Crystal  Symmetry  Case  Method  Remark  ¹⁷⁷Hf isotropic hyperfine parameter a_iso [MHz]  b(¹⁷⁷Hf) in A∥ = a + 2b [MHz]
monoclinic HfO2  P21/c  N on O's site next to N on O's site, charge -1, spin 1/2, on the O site with 4 Hf at a mean 2.20 Å and the O site with 4 Hf at a mean 2.20 Å, about Ci symmetry, nucleus: Hf with 5 O at 2.05 to 2.26 Å and 2 N at 2.11 to 2.25 Å, 2.11 Å from the atom with the most spin, mean of 2 alike  PBEsol on HSE06 geometries  this charge is never the stable one; the isotropic part lacks core polarization  -15.9  2.82